DFT results

Task: estimate the DFT (LDA) result for V₃Mo₃Ni₂ (space group No. 155) (remark: doubtful: it includes the strain energy of another functional's geometry).
Answer: alloy formation enthalpy from the Pm3̄n parent compounds V₃Ni and Mo₃Ni -9.102 meV per atom